adsorbed SiH2I2 on the Ni-terminated δ-phase Ni2Si(100) slab (lattice parameters b < a < c) with a preadsorbed CH2CHCH2 coverage of 2.9 nm⁻², 1.05 nm² surface supercell by optB88-vdW//rev-vdW-DF2 (remark: the same calculation in rev-vdW-DF2 missed its lab check on clean surfaces; the layer rearranges into a higher form than its reference, and a lower one may exist; it may split as it lands) => binding energy to the surface (negative if bound) -1.38 eV
gas-phase reaction of RuCl4 with (CH3)3CNH2 to form Ru((CH3)3CNH)Cl3 by proton transfer and HCl elimination by transition-state theory with Eckart tunneling on PW6B95-D3(BJ)//ωB97X-D3(BJ) (remark: the same calculation in ωB97M-V missed its lab check on rates; a ground state's spin is unsure) => log10 k_HPL at 100 °C (k in cm³/molecule/s) -19.2, log10 k_HPL at 200 °C (k in cm³/molecule/s) -18.3, log10 k_HPL at 300 °C (k in cm³/molecule/s) -17.7, log10 k_HPL at 400 °C (k in cm³/molecule/s) -17.2
WC (space group P-6m2), He migration by the interstitial mechanism, in the slowest direction, within the (001) plane by r2SCAN + harmonic transition-state theory (remark: not checked against measurements) => log10 diffusivity (m²/s, T = 100 °C) -33.9, log10 diffusivity (m²/s, T = 400 °C) -21.6, log10 diffusivity (m²/s, T = 800 °C) -15.9, activation energy for diffusion from the Arrhenius slope at 400 °C 2.04 eV, base-10 logarithm of the Arrhenius prefactor for diffusion in m²/s at 400 °C -6.4
In-Ga-Zn oxide (amorphous, 1:4:1 metal atomic ratio), O atom (bonded to 3 Ga and 1 Zn; 2.91 Å from the defect) at interstitial H (charge -1; as a hydroxyl; nearest metals Ga at 2.3 Å, Ga at 2.5 Å, Ga at 2.5 Å, Ga at 2.9 Å and In at 3.3 Å) by HSE06 on r2SCAN geometries (remark: such values missed their lab check; a learned potential made the glass; metals trap two of the electrons, and in HSE06 such forms are almost never as stable as charge +1; includes a lasting rearrangement of the glass) => ¹⁷O quadrupolar coupling constant C_Q -2.43 MHz